HSE06 band edges on the r2SCAN+rVV10 line-up run on shorted capacitor of wurtzite Al0.67Sc0.33N (0001) on Pt(111) and under Ti(0001), 8 cation planes thick, ordered alloy with zigzag chains of the rarer cation, fcc Pt and hcp Ti strained to fit the film, single domain, polarized away from the top interface (remark: this method missed its lab check; an electrode reconstructed; an interface reacted) finished: Φn (P pointing away from the interface) = 1.43 eV, Φn (P pointing toward the interface) = 2.62 eV, hole SBH at the interface on the tail side of the polarization vector = 2.98 eV, Schottky barrier for holes ΦBp (P toward the contact) = 1.79 eV